DFT results

With r2SCAN+U, we obtain for AcFePuO$_{6}$ (#149) a nearest neighbours (Fe–O) of 2.03 Å, a nearest neighbours (Pu–O) of 2.06 Å and a nearest neighbours (Ac–O) of 2.54 Å.

Calculations on KC6OF5·2H2O (C2/c) with r2SCAN+rVV10 yield a bulk over shear modulus of 3.56, a longitudinal sound speed of 3.91 km/s, a transverse sound speed of 1.77 km/s, a mean sound speed of 1.99 km/s, a Debye temperature of 267 K and a minimum lattice thermal conductivity of 0.84 W/(m K).